Computed values

InAl2P2Sb (Cm) / HSE / calculated largest Eg near the Fermi energy: 1.741 eV / calculated HOMO-LUMO energy gap ΔEHL: 1.741 eV
BaYF5 (P4/mmm) / mBJ / calculated largest Eg near the Fermi energy: 8.141 eV / calculated HOMO-LUMO energy gap ΔEHL: 8.141 eV
Cd6S5Se (P1) / GW (G₀W₀@r²SCAN) / calculated largest Eg near the Fermi energy: 1.749 eV / calculated HOMO-LUMO energy gap ΔEHL: 1.749 eV
GaAl7P3As5 (Pm), neutral Al vacancy (site 7 of 7), 32-atom cell / HSE / calculated largest Eg near the Fermi energy: 1.414 eV / calculated HOMO-LUMO energy gap ΔEHL: 0.000 eV
Cs3As2Cl9 (P-3m1), potassium substituting for cesium (site 2 of 2), 11.1% K / HISS / calculated largest Eg near the Fermi energy: 3.840 eV / calculated HOMO-LUMO energy gap ΔEHL: 3.840 eV
SrCF (C2/m) / DD-r²SCANH / calculated largest Eg near the Fermi energy: 6.941 eV / calculated HOMO-LUMO energy gap ΔEHL: 6.941 eV
Ba5Nb4O15 (P-3m1), hafnium substituting for niobium (3-fold site), 1 in 4 / HSE / calculated largest Eg near the Fermi energy: 2.898 eV / calculated HOMO-LUMO energy gap ΔEHL: 0.000 eV / net μ_spin per cell: 1 Bohr magnetons / highest spin magnetic moment among all atomic sites: 0.316 Bohr magnetons [measured: undoped Ba5Nb4O15 (layered perovskite, P-3m1): band gap 3.85 eV]
AlSiP (P3m1) / DD-r²SCANH / calculated largest Eg near the Fermi energy: 1.788 eV / calculated HOMO-LUMO energy gap ΔEHL: 1.788 eV